Calculated properties

La5YAu4Cd2 [I4mm] / AM05 (remark: doubtful: it includes the strain energy of another functional's geometry) / formation enthalpy: -0.6 eV per atom
Hf2Zr2As [P-3m1] / r2SCAN+rVV10 / formation enthalpy: -0.3 eV per atom
Hf8Ir2AgAu [I4/mmm] / HSE06 / formation enthalpy: -0.5 eV per atom
MoPdNi4 [F-43m] / PBEsol / formation enthalpy: -0.1 eV per atom
LiScTe2 [P-3m1] / PBEsol / formation enthalpy: -1.2 eV per atom
SrMgAgBi [F-43m] / PBEsol / formation enthalpy: -0.3 eV per atom
Co6In2CN [Fm-3m] / SOGGA / formation enthalpy: -0.1 eV per atom
Li2SiTeO6 [R3] / HSE06 (remark: doubtful: it includes the strain energy of another functional's geometry) / formation enthalpy: -1.9 eV per atom